Within LAK on r2SCAN geometries, an O atom (bonded to 2 In and 1 Ga at 1.84 to 2.14 Å) in amorphous In-Ga oxide (In:Ga = 3:1) (defect-free, quenched sample 8) (remark: such values missed their lab check; a learned potential made the glass) is found to have an oxygen-17 quadrupolar coupling C_Q of 5.73 MHz. An ordered monolayer of the aminosilane C14H16F17NSi (O-H* + R-SiMe2(NMe2) → O-SiMe2R* + HNMe2, R = 1H,1H,2H,2H-perfluorodecyl) on Si(111), with one OH on each top Si atom (2.61 molecules per nm², 1 per cell) was studied in optB88-vdW on rev-vdW-DF2 geometries (remark: not checked against measurements), where its per-molecule reaction energy ΔEr (from the uncoated surface and gaseous reactant, ΔEr < 0 favorable) equals -1.86 eV.